Computed values

- PbSrZrSnO6 (space group F-43m): PBEsol ΔH_f -2.44 eV/atom
- Ti4TaC5 (space group I4/mmm): MACE-MPA-0 (machine-learned potential) ΔH_f -0.86 eV/atom
- PtCoGeSi (space group P2₁, #4): PET-OMat-S (machine-learned potential) ΔH_f -0.30 eV/atom
- Mn2TaSi2 (space group Pbcm): PBE ΔH_f -0.48 eV/atom
- MgZnF₄ (space group Cmmm, #65): PBE (remark: doubtful: it includes the strain energy of another functional's geometry) ΔH_f -2.88 eV/atom
- NbV₂Si₆ (space group C2/m, #12): PET-MAD-S 1.6 (machine-learned potential) ΔH_f -0.39 eV/atom
- HfTi₂NbO₈ (space group Cmmm, #65): PBE (remark: doubtful: it includes the strain energy of another functional's geometry) ΔH_f -3.07 eV/atom
- scandium orthoaluminate (space group Cm, #8): vdW-DF2 ΔH_f -3.57 eV/atom
- Pb₂ZrSnO₆ (space group P4mm, #99): PBE ΔH_f -1.95 eV/atom
- NiPS3 (space group C2/m): PBE+D2 (remark: doubtful: it includes the strain energy of another functional's geometry) ΔH_f -0.29 eV/atom
- Al5N3P2 (space group R-3m): LDA ΔH_f -0.78 eV/atom
- Co₂NiAg₂CuAl₆ (space group Pmm2, #25): MACE-MPA-0 (machine-learned potential) ΔH_f -0.30 eV/atom
- Ge₃Si₃N₈ (space group R3, #146): PBE (remark: doubtful: it includes the strain energy of another functional's geometry) ΔH_f -0.41 eV/atom
- CoAgSi₂ (space group Pmn2₁, #31): MACE-MPA-0 (machine-learned potential) ΔH_f 0.02 eV/atom
- Cs2HBr (space group P4/mmm): SCAN ΔH_f -1.16 eV/atom
- Ag₂CrSiO₅ (space group P4/nmm, #129): PBE+U ΔH_f -1.76 eV/atom